Calculated properties

| crystal | symmetry | system | method | remark | result |
|---|---|---|---|---|---|
| O-deficient, Sr-doped monoclinic ZrO2 (P21/c), 6.25% of cation sites holding Sr and 3.12% of O sites empty for charge neutrality | - | coherent with the (001) plane of the polar phase at -2% biaxial strain, in its own most stable orientation, one SQS supercell (Zr30Sr2O62) | DFT (PBEsol) | not checked against measurements | relative energy (polar Pca2_1 film = 0) -1.6 meV per formula unit |
| Si dangling bond (backed by three O) with Sb in place of the Si near the interface of nitrided SiO2 on Si(001) | - | 5.9 Å into the a-SiO2 from interface 1 | HISS | one site in one model; not checked against measurements | passivation reaction energy (negative if exothermic) exchanging atoms with rhombohedral Sb and Si (Fermi level at mid-gap of Si) 1.87 eV |
| Si (elemental silicon) | Fd-3m, No. 227 | oxygen at a substitutional silicon site at the extrinsic stacking fault on the (111) plane, in the q = 0 charge state | HSE06 on r²SCAN geometries (VASP) | not checked against measurements | E_seg at the site nearest the fault plane, negative for binding 0.005 eV; minimum segregation energy among sites near the fault, negative if attractive -0.024 eV |
| GaN (gallium mononitride) | P63mc, No. 186 | cleavage fracture on a (10-10) plane decorated with Y_Ga substitutional defects, hexagonal wurtzite, yttrium sheet concentration 1.51 atoms per nm² or 1 for every 4 primitive 2D cells, uncharged cell, split between atomic planes spaced 1.84 Å, each surface exposing both Ga and N | PBEsol on rescaled r²SCAN geometries | not checked against measurements | relaxed ΔW_sep per Y atom (bulk-to-surface E_seg, negative if embrittling) -1.30 eV; change in relaxed work of separation ΔW_sep/W_sep,0 relative to the pure crystal -8.9 %; relaxed work of separation W_sep (both surfaces combined) 3.23 J/m^2 |
| monoclinic HfO2 | P21/c | Sn on Hf's site next to Ta on Hf's site, charge +1, atom: Ta with 7 O at 1.94 to 2.23 Å, part of the defect | PBEsol ΔSCF on r²SCAN geometries | such values missed their lab check, which had only other elements; the frozen core may make Ta's shifts 10 to 20% too large | Ta 4f XPS chemical shift vs. Ta on the Hf site (q = +1) -0.10 eV |
| BN (boron nitride) | F-43m, No. 216 | substitutional magnesium impurity at the boron site neighboring a missing nitrogen atom, charge +2, atom: B with 3 N at 1.46 Å, 1.9 Å from the defect | PBEsol ΔSCF on r²SCAN geometries | such values missed their lab check, which had only other elements; less sure, as charge may have moved towards the hole | binding-energy shift of the B 1s photoemission peak from its position in the defect-free material 1.61 eV |
| short-circuited TaN(111)/Pca2_1-Hf0.5Zr0.5O2(001)/TaN(111) heterostructure with each electrode terminated by its Ta plane | - | 8 cation planes thick, ordered alloy, rock-salt TaN strained to fit the film, abrupt single-domain model, polarization counted from cubic fluorite, with 1/2 H added for each outermost cation at its top interface, polarized toward the top interface, at the interface that the polarization points toward | r²SCAN+rVV10 | not checked against measurements; an electrode reconstructed | d(outermost film cations–first electrode plane) 2.73 angstrom; Δz_buckling (first electrode layer) 0.47 angstrom; net Bader charge on the half of the electrode adjacent to the interface 3.05 e/nm²; average Bader charge per H atom in the film's outermost H layer -0.64 e; average Bader charge per O atom in the film's outermost O layer -1.31 e; largest outward offset of the film's H from its terminal cation layer 1.02 angstrom |
| ZnO (zinc monoxide) | - | substitutional gallium impurity at the zinc site neighboring a missing zinc atom, spin-polarized, total moment 1 μB at charge state 0 and 0 μB at charge state -1 | HISS | from an extrapolated curve; such barriers missed their lab check, and real ones can be far lower | ΔEb for hole capture, q = -1 (classical, from potential energy curves along the configuration coordinate) 0.06 eV |
| non-crystalline Al2O3 with 7.2 F atoms per square nanometre | - | ligand transfer F* + SiCl(CH3)3 → Cl* + SiF(CH3)3, which hands Cl to a top Al atom (originally bonded to 2 O and 2 F), surface area of 1.11 nm² per cell | r²SCAN+rVV10 | one patch of a glass that a learned potential made; the surface is metastable, as it has a lower form | zero-point correction to the activation barrier from the adsorbed state 0.00 eV; ZPE correction to the transition-state energy (vs. separated reactants) 0.04 eV; zero-point correction to the adsorption energy before reaction 0.04 eV; ZPVE correction to ΔE_rxn (separated products relative to separated reactants) 0.00 eV |
| an O vacancy holding two H in amorphous In-Ga oxide (In:Ga = 1:1) | - | mean over sites | HSE06 (relaxed in HSE06) | a learned potential made the glass; not checked against measurements | Ea,min of a single metal-to-metal H hop, q = 0 1.06 eV |
| alpha-cristobalite SiO2 (101) surface, single silanol coverage 4.9 /nm² | - | reaction O-SiH2(SiH3)* + O3 → O-SiH(SiH3)(OOOH)* (oxidant's insertion; following O-H* + Si3H8 → O-SiH2(SiH3)* + SiH4; the grafted Si is bonded to one O of the surface), A = 1.63 nm² per surface cell | r²SCAN+rVV10 | - | R(Si-O) in the transition-state geometry, new bond 3.38 angstrom; R(H-O) in the transition-state geometry, new bond 1.42 angstrom; d(Si–H) at the TS (bond cleaved) 1.61 angstrom; lower bound on the imaginary frequency of the transition state 531 1/cm |
| elementary step Mo(N(CH3)2)4* → Mo(CH3NCH2)(N(CH3)2)3* + H* on the Si-covered Mo(321) surface (5.4 Si atoms nm⁻²) | - | in-plane cell area 1.67 nm² | r²SCAN+rVV10//rev-vdW-DF2 | the same calculation in rev-vdW-DF2 missed its lab check on clean surfaces' barriers; the clean surface was searched harder than the layer; it binds differently on the clean surface | transition-state energy relative to that on the clean surface, both referenced to the gas phase 3.47 eV |
| intermediate in the gas-phase formation of IrI(CO)3 and AlClI2 from IrCl(CO)3 and AlI3 via ligand exchange | - | singlet state, off-pathway, with both old and new bonds present | ωB97X-D3(BJ) | - | scissile Ir–Cl bond distance 2.44 angstrom; Mayer bond order of the Ir–Cl bond broken in the reaction 0.45; scissile Al–I bond distance 2.54 angstrom; Mayer bond order of the Al–I bond broken in the reaction 0.93; Ir–I distance (bond formed in the reaction) 2.83 angstrom; Ir-I Mayer bond order (bond formed by the reaction) 0.29 |
| gas-phase reaction Hf(NH2)2I2 + NH3 → Hf(NH2)3I + HI | - | - | ωB97X-D3(BJ) | - | d(Hf–N) of the new bond in the first product 2.03 angstrom; MBO(Hf–N) for the new bond in the first product 1.16; q_Hirshfeld(Hf) in product 1 0.70 e; H-I bond length in the second product (bond formed by the reaction) 1.61 angstrom; Mayer's bond order for the new hydrogen-iodine bond in the second-listed product 0.99 |
| solid Cr(tBu-amd)2(C5H7N2) (C5H7N2 has SMILES Cc1cc(C)[n-]n1) | - | molecular crystal in the P21/c structure, primitive cell of 4 formula units | r²SCAN-D4//rev-vdW-DF2 | the same calculation in rev-vdW-DF2 missed its lab check on differences between like compounds | ΔE_sub (static, no vibrations) 124.4 kJ mol⁻¹; subl. enthalpy (298 K, ΔE_static − 2RT approximation) 119.4 kJ mol⁻¹; D4 term of the sublimation energy excluding zero-point and thermal effects 91.4 kJ mol⁻¹ |
| an O vacancy in amorphous In-Ga oxide (In:Ga = 3:1) | - | - | HISS + transition-state theory with r²SCAN prefactors | a learned potential made the glass; not checked against measurements | standard deviation across samples of the Arrhenius activation energy of defect diffusion, charge state +2, 100 to 400 °C 0.26 eV |
| Re_3 on clean NiAl(110) | - | no reaction with the surface | r²SCAN+rVV10 | this method missed its lab check | ΔE(upright or heaped − flat-lying) 1.68 eV |
| surface reaction SiH2I2* → SiH2I* + I* over PtSi(011), Si-terminated, axes b < a < c, with a preadsorbed Pt density of 17.7 per nm² | - | in-plane cell area 1.58 nm² | r²SCAN+rVV10//rev-vdW-DF2 | the same calculation in rev-vdW-DF2 missed its lab check on clean surfaces' barriers; an adsorbed state may be short-lived; it may split as it lands; the saddle is mainly another motion than the bond's breaking; further bonds break past the saddle | transition-state energy relative to the adsorbed reactant 0.12 eV |
| gaseous Ti2(OiPr)4Cl4 in the saturated vapor over solid Ti2(OiPr)4Cl4 | - | molecular crystal in the P21/c structure, primitive cell of 2 formula units | PBE0-D4//rev-vdW-DF2 | the same calculation in rev-vdW-DF2 missed its lab check on differences between like compounds; melting and decomposition are ignored; this method overstates metal-organics' vapor pressures, on average over tenfold; a very soft mode may overstate the entropy and pressure | mol. frac. at temp. where VP is 1 Torr 2.2e-07 |
| reaction Ru(Me-amd)2(CO)2* → Ru(Me-amd)2(CO)* + CO* on Ru(10-15) precovered with 5.9 NH per nm² | - | 1.69 nm² cell, Me-amd: N,N'-dimethylacetamidinate | r²SCAN+rVV10//rev-vdW-DF2 | the same calculation in rev-vdW-DF2 missed its lab check on clean surfaces' barriers; the layer rearranges into a higher form than its reference, and a lower one may exist; the search may have missed a lower arrangement of the layer; any barrier to entering the layer is left out | transition-state energy relative to the gas-phase reactant -3.23 eV |
| the gas-phase abstraction Co(tmeda)Cl2 + CH3 → Co(CH3N(CH2)CH2CH2N(CH3)CH3)Cl2 + CH4 | - | tmeda: tetramethylethylenediamine | ωB97M-V//ωB97X-D3(BJ) | this method missed its lab check on activation energies; spin-contaminated | activation enthalpy at 298 K relative to the separated reactants on the triplet surface 45.9 kJ mol⁻¹ |
| amorphous In-Zn oxide (In:Zn = 2:1) | - | O atom (bonded to 2 In and 1 Zn at 1.96 to 2.13 Å), defect-free, quenched sample 6 | r²SCAN with semicore states | such values missed their lab check; a learned potential made the glass | C_Q(¹⁷O) 3.03 MHz |
| cubic ceric oxide | - | gold at an interstitial site | r²SCAN with HSE06 band edges | a lower state may be missing | zero-phonon energy for electron capture at a centre of charge +3 1.94 eV |
| one Pb atom on free-standing monolayer h-BN with a four-atom hole (one N and its three neighbours) whose 6 rim atoms each carry one H | - | at the transition state for passing through | r²SCAN+rVV10 | - | r_min(Pb–B) 2.92 angstrom; distortion energy of the sheet 1.01 eV |
| interstitially incorporated Cu in amorphous W4N | - | optimized from starting points in the largest free-volume pockets, avg. over sites | RPBE on r²SCAN geometries | the same calculation in r2SCAN missed its lab check; a learned potential made the glass; single hops understate the barrier to diffusion | activation energy of the lowest-barrier elementary jump 1.43 eV |
| reaction SiH3N(CH3)2* → N(CH3)2* + SiH3* on Si-terminated IrSi(011) (axes b < a < c) precovered with 19.1 Ir per nm² | - | in-plane cell area 1.57 nm² | optB88-vdW//rev-vdW-DF2 | the same calculation in rev-vdW-DF2 missed its lab check on clean surfaces' barriers; it may split as it lands; only an estimate, as no saddle converged; a reactant or product has no intact minimum; further bonds break past the saddle | transition-state energy relative to the adsorbed reactant 0.29 eV |
| inward diffusion of N at the stepped Rh(211) surface | - | 1.4 N atoms/nm², from its most stable site on the surface to that up to 2.15 Å deep | r²SCAN+rVV10 on rescaled rev-vdW-DF2 geometries | the same calculation in rev-vdW-DF2 missed its lab check; the slab may have a lower magnetic state | Ea (overall, without ZPE) 1.58 eV |
| OsAl | Pm-3m, No. 221 | free-standing (110) nanofilm (thickness 1.06 nm), at 300 K, for charge transport in the [1-10] direction in a slab of 5 atomic planes | PBEsol + non-self-consistent spin-orbit coupling on rescaled r²SCAN geometries | not checked against measurements | ballistic electrical conductance per unit width with a rigid -0.2 eV shift of the Fermi level 10.8 G₀/nm; ballistic electrical conductance per unit width with a rigid -0.1 eV shift of the Fermi level 11.3 G₀/nm; ballistic electrical conductance per unit width with a rigid +0.1 eV shift of the Fermi level 10.5 G₀/nm; ballistic electrical conductance per unit width with a rigid +0.2 eV shift of the Fermi level 9.96 G₀/nm |
| bare InP(110) | - | C atom (in CH3; bonded to 3 H, and to In of the surface) of the adsorbed product of the step InMe3 → InMe2* + Me*, coverage 0.68 per nm² | PBEsol ΔSCF on r²SCAN+rVV10 geometries | its lab check passed, but had no case like this; the product may have lower forms | C 1s BE (vs. E_vac of the adsorbate-free surface, one-point calibration to experiment) 287.94 eV |
| TaN | Fm-3m | free-standing 0.43 nm diameter [100] nanowire, 6 atoms per repeat, as Ta3N3, 300 K, current along the wire | RPBE on rescaled r²SCAN geometries | not checked against measurements | ballistic conductance Gb with EF shifted by -0.2 eV 2.94 G₀; ballistic conductance Gb with EF shifted by -0.1 eV 2.96 G₀; ballistic conductance Gb with EF shifted by +0.1 eV 2.01 G₀; ballistic conductance Gb with EF shifted by +0.2 eV 2.00 G₀ |
| bare, unpassivated (-111) surface of the monoclinic polymorph of ZrO2 | - | O atom (bonded to Mo) of intact adsorbed MoOCl4, coverage = 0.75/nm2 | r²SCAN+rVV10 | partly dissociated, with a bond stretched by over 18% | O–Mo bond length 1.66 angstrom; height above the topmost non-hydrogen atom of the adsorbate-free surface 2.0 angstrom |
| gaseous Si(NEt2)(OMe)2 | - | name: (diethylamido)dimethoxosilicon | binary-encounter-Bethe (BEB) theory on Hartree-Fock orbitals with an ωB97M-V threshold | this method missed its lab check | σ_max (total electron-impact ionization) 23.8 Å² |